DFT results

Q: What does r2SCAN give for Bi3SiO7 (P63) (remark: with most of the surface rearranged)?
A: The elongation of the Wulff shape is 1.48, the Wulff shape flatness is 1, the largest {hkl} Wulff area fraction is 56 %, the average surface energy of the equilibrium crystal shape is 0.361 J m⁻², the E_f of a 5 nm nanoparticle is -1.607 eV atom⁻¹ and the sphericity of the equilibrium crystal shape is 0.92.

Task: estimate the r2SCAN result for OsSc₃C₄ (Immm, no. 71).
Answer: elongation of the Wulff shape 1.06, Wulff shape flatness 1.21, largest {hkl} Wulff area fraction 76 %, average surface energy of the equilibrium crystal shape 1.791 J m⁻², E_f of a 5 nm nanoparticle -0.378 eV atom⁻¹ and sphericity of the equilibrium crystal shape 0.89

Task: estimate the r2SCAN result for Co₅Ta₄ (I4/mmm, no. 139).
Answer: elongation of the Wulff shape 1, Wulff shape flatness 1.01, largest {hkl} Wulff area fraction 52 %, average surface energy of the equilibrium crystal shape 2.68 J m⁻², E_f of a 5 nm nanoparticle 0.235 eV atom⁻¹ and sphericity of the equilibrium crystal shape 0.95

Task: estimate the r²SCAN+rVV10 result for two-layer pseudowollastonite (CaSiO₃) (C2/c, no. 15).
Answer: elongation of the Wulff shape 1.25, Wulff shape flatness 1.109, largest {hkl} Wulff area fraction 26 %, average surface energy of the equilibrium crystal shape 1.09 J m⁻², E_f of a 5 nm nanoparticle -3.186 eV atom⁻¹ and sphericity of the equilibrium crystal shape 0.91

Q: What does r2SCAN give for calcite-type InBO₃?
A: The elongation of the Wulff shape is 1, the Wulff shape flatness is 1.34, the largest {hkl} Wulff area fraction is 75 %, the average surface energy of the equilibrium crystal shape is 0.998 J m⁻², the E_f of a 5 nm nanoparticle is -2.198 eV atom⁻¹ and the sphericity of the equilibrium crystal shape is 0.88.

Q: What does r²SCAN+rVV10 give for HgTe (F-43m)?
A: The elongation of the Wulff shape is 1, the Wulff shape flatness is 1, the largest {hkl} Wulff area fraction is 53 %, the average surface energy of the equilibrium crystal shape is 0.253 J m⁻², the E_f of a 5 nm nanoparticle is -0.091 eV atom⁻¹ and the sphericity of the equilibrium crystal shape is 0.93.

Q: What does r2SCAN give for ZrHf₂O (Cc, no. 9)?
A: The elongation of the Wulff shape is 1.04, the Wulff shape flatness is 1, the average surface energy of the equilibrium crystal shape is 1.96 J m⁻², the E_f of a 5 nm nanoparticle is -1.206 eV atom⁻¹ and the sphericity of the equilibrium crystal shape is 0.94.

Q: What does r2SCAN give for PuCu4Ga (Cmmm)?
A: The elongation of the Wulff shape is 1.01 and the average surface energy of the equilibrium crystal shape is 1.387 J m⁻².

Task: estimate the r2SCAN result for triclinic WCuO₄.
Answer: elongation of the Wulff shape 1.53, Wulff shape flatness 1.45, largest {hkl} Wulff area fraction 35 %, average surface energy of the equilibrium crystal shape 0.603 J m⁻², E_f of a 5 nm nanoparticle -1.735 eV atom⁻¹ and sphericity of the equilibrium crystal shape 0.85

Q: What does r²SCAN+rVV10 give for Cu₂GeSe₂S (Imm2, no. 44)?
A: The elongation of the Wulff shape is 1.1, the Wulff shape flatness is 1.08, the largest {hkl} Wulff area fraction is 48 %, the average surface energy of the equilibrium crystal shape is 0.48 J m⁻², the E_f of a 5 nm nanoparticle is -0.226 eV atom⁻¹ and the sphericity of the equilibrium crystal shape is 0.88.

Q: What does r2SCAN give for Ni₂O₃ (R-3c, no. 167)?
A: The elongation of the Wulff shape is 1.07, the Wulff shape flatness is 1, the average surface energy of the equilibrium crystal shape is 1.203 J m⁻² and the E_f of a 5 nm nanoparticle is -0.977 eV atom⁻¹.

Task: estimate the r²SCAN+rVV10 result for Sc₅Se₆ (C2/m, no. 12).
Answer: elongation of the Wulff shape 1, Wulff shape flatness 1.01, largest {hkl} Wulff area fraction 65 %, average surface energy of the equilibrium crystal shape 0.664 J m⁻², E_f of a 5 nm nanoparticle -1.832 eV atom⁻¹ and sphericity of the equilibrium crystal shape 0.82

Task: estimate the r2SCAN result for AlCdMg₁₄ (P-6m2, no. 187).
Answer: elongation of the Wulff shape 1, Wulff shape flatness 1.13, largest {hkl} Wulff area fraction 45 %, average surface energy of the equilibrium crystal shape 0.67 J m⁻², E_f of a 5 nm nanoparticle 0.111 eV atom⁻¹ and sphericity of the equilibrium crystal shape 0.93

Task: estimate the r2SCAN result for ScHf5N4 (C2/m).
Answer: elongation of the Wulff shape 1.01, Wulff shape flatness 1.033, largest {hkl} Wulff area fraction 59 %, average surface energy of the equilibrium crystal shape 1.77 J m⁻², E_f of a 5 nm nanoparticle -1.369 eV atom⁻¹ and sphericity of the equilibrium crystal shape 0.84

Q: What does r2SCAN give for LaNiCd (Cmcm)?
A: The elongation of the Wulff shape is 1.01, the Wulff shape flatness is 1.11, the largest {hkl} Wulff area fraction is 47 %, the average surface energy of the equilibrium crystal shape is 0.87 J m⁻², the E_f of a 5 nm nanoparticle is -0.176 eV atom⁻¹ and the sphericity of the equilibrium crystal shape is 0.92.

Task: estimate the r²SCAN+rVV10 result for Ti4N5 (I4/m).
Answer: elongation of the Wulff shape 1.01, Wulff shape flatness 1, largest {hkl} Wulff area fraction 50 %, average surface energy of the equilibrium crystal shape 1.623 J m⁻², E_f of a 5 nm nanoparticle -1.654 eV atom⁻¹ and sphericity of the equilibrium crystal shape 0.86

Task: estimate the r2SCAN result for Ga₄MnO₈ (C2/m, no. 12).
Answer: elongation of the Wulff shape 1.14, Wulff shape flatness 1.427, largest {hkl} Wulff area fraction 37 %, average surface energy of the equilibrium crystal shape 1.25 J m⁻², E_f of a 5 nm nanoparticle -1.946 eV atom⁻¹ and sphericity of the equilibrium crystal shape 0.89

Task: estimate the r2SCAN result for MnAu₃I₆O₁₈ (P-1, no. 2) (remark: with most of the surface rearranged).
Answer: elongation of the Wulff shape 1.28, Wulff shape flatness 1.16, largest {hkl} Wulff area fraction 27 % and average surface energy of the equilibrium crystal shape 0.26 J m⁻²

Task: estimate the r2SCAN result for Y₄C₅ (Pbam, no. 55).
Answer: elongation of the Wulff shape 1.15, Wulff shape flatness 1.306, largest {hkl} Wulff area fraction 41 %, average surface energy of the equilibrium crystal shape 1.20 J m⁻², E_f of a 5 nm nanoparticle -0.311 eV atom⁻¹ and sphericity of the equilibrium crystal shape 0.90

Q: What does r2SCAN give for Fe₄CaKP₄ (P4/mmm, no. 123)?
A: The elongation of the Wulff shape is 1, the Wulff shape flatness is 2.68, the largest {hkl} Wulff area fraction is 41 %, the average surface energy of the equilibrium crystal shape is 0.709 J m⁻², the E_f of a 5 nm nanoparticle is -0.498 eV atom⁻¹ and the sphericity of the equilibrium crystal shape is 0.80.

Q: What does r2SCAN give for C49 HfSi2 (Cmcm)?
A: The elongation of the Wulff shape is 1.02, the Wulff shape flatness is 1.192, the largest {hkl} Wulff area fraction is 28 %, the average surface energy of the equilibrium crystal shape is 1.57 J m⁻², the E_f of a 5 nm nanoparticle is -0.360 eV atom⁻¹ and the sphericity of the equilibrium crystal shape is 0.95.

Task: estimate the r²SCAN+rVV10 result for ZnMgTe₂ (P-4m2, no. 115).
Answer: elongation of the Wulff shape 1, Wulff shape flatness 1.04, largest {hkl} Wulff area fraction 61 %, average surface energy of the equilibrium crystal shape 0.44 J m⁻², E_f of a 5 nm nanoparticle -0.649 eV atom⁻¹ and sphericity of the equilibrium crystal shape 0.917

Q: What does r²SCAN+rVV10 give for ZnCdTe₂ (I-42d, no. 122)?
A: The elongation of the Wulff shape is 1.01, the Wulff shape flatness is 1, the largest {hkl} Wulff area fraction is 65 %, the average surface energy of the equilibrium crystal shape is 0.40 J m⁻², the E_f of a 5 nm nanoparticle is -0.418 eV atom⁻¹ and the sphericity of the equilibrium crystal shape is 0.91.

Q: What does r²SCAN+rVV10 give for Nb₂Te₂S (P2₁/m, no. 11)?
A: The elongation of the Wulff shape is 1.02, the Wulff shape flatness is 2.03, the largest {hkl} Wulff area fraction is 49 %, the average surface energy of the equilibrium crystal shape is 0.574 J m⁻², the E_f of a 5 nm nanoparticle is -0.677 eV atom⁻¹ and the sphericity of the equilibrium crystal shape is 0.80.

Q: What does r²SCAN+rVV10 give for CuYBaSe₃ (Cmcm, no. 63)?
A: The elongation of the Wulff shape is 1.06, the Wulff shape flatness is 1.079, the largest {hkl} Wulff area fraction is 47 %, the average surface energy of the equilibrium crystal shape is 0.64 J m⁻², the E_f of a 5 nm nanoparticle is -1.723 eV atom⁻¹ and the sphericity of the equilibrium crystal shape is 0.90.

Task: estimate the r²SCAN+rVV10 result for ZnAg₂GeS₄ (I-42m, no. 121).
Answer: elongation of the Wulff shape 1.01, Wulff shape flatness 1, largest {hkl} Wulff area fraction 25 %, average surface energy of the equilibrium crystal shape 0.60 J m⁻², E_f of a 5 nm nanoparticle -0.344 eV atom⁻¹ and sphericity of the equilibrium crystal shape 0.96

Task: estimate the r²SCAN+rVV10 result for Sn₃Ni₂La₃ (Cmcm, no. 63).
Answer: elongation of the Wulff shape 1.21, Wulff shape flatness 1.107, largest {hkl} Wulff area fraction 23 %, average surface energy of the equilibrium crystal shape 1.03 J m⁻², E_f of a 5 nm nanoparticle -0.515 eV atom⁻¹ and sphericity of the equilibrium crystal shape 0.92

Q: What does r2SCAN give for Yb₂Te₅O₁₃ (P-1, no. 2)?
A: The elongation of the Wulff shape is 1.36, the Wulff shape flatness is 1.83, the largest {hkl} Wulff area fraction is 47 %, the average surface energy of the equilibrium crystal shape is 0.36 J m⁻², the E_f of a 5 nm nanoparticle is -1.684 eV atom⁻¹ and the sphericity of the equilibrium crystal shape is 0.80.

Q: What does r2SCAN give for Ti6CN (P-31c)?
A: The elongation of the Wulff shape is 1.02, the Wulff shape flatness is 1, the largest {hkl} Wulff area fraction is 36 %, the average surface energy of the equilibrium crystal shape is 2.30 J m⁻², the E_f of a 5 nm nanoparticle is -0.519 eV atom⁻¹ and the sphericity of the equilibrium crystal shape is 0.95.

Task: estimate the r²SCAN+rVV10 result for CoS₂C₂N₂ (C2/m, no. 12).
Answer: elongation of the Wulff shape 2.92, Wulff shape flatness 1.37, largest {hkl} Wulff area fraction 33 %, average surface energy of the equilibrium crystal shape 0.20 J m⁻², E_f of a 5 nm nanoparticle 0.162 eV atom⁻¹ and sphericity of the equilibrium crystal shape 0.72

Q: What does r²SCAN+rVV10 give for HfCoGa5 (P4/mmm)?
A: The elongation of the Wulff shape is 1, the Wulff shape flatness is 1.06, the average surface energy of the equilibrium crystal shape is 1.342 J m⁻², the E_f of a 5 nm nanoparticle is -0.194 eV atom⁻¹ and the sphericity of the equilibrium crystal shape is 0.93.

Q: What does r²SCAN+rVV10 give for wolframite-type WMgO₄?
A: The elongation of the Wulff shape is 1.07, the Wulff shape flatness is 1.401, the largest {hkl} Wulff area fraction is 25 %, the average surface energy of the equilibrium crystal shape is 1.08 J m⁻², the E_f of a 5 nm nanoparticle is -2.600 eV atom⁻¹ and the sphericity of the equilibrium crystal shape is 0.91.